Ag2GeSe2S (#36) | r²SCAN+rVV10 shifted to the HSE06 gap | refractive index at 589 nm for light polarized along a: 3.55 | b-axis refractive index at 589 nm: 2.97 | refractive index n in the crystallographic c direction at λ = 589 nm: 3.35